First-principles data

ZnCdMgS$_3$ (space group No. 20); PET-OMAD-S (machine-learned potential); K$_0$ 63 GPa
ordered InAlAs$_{0.25}$P$_{0.75}$Bi (space group No. 44); PET-OMat-S (machine-learned potential); K$_0$ 45 GPa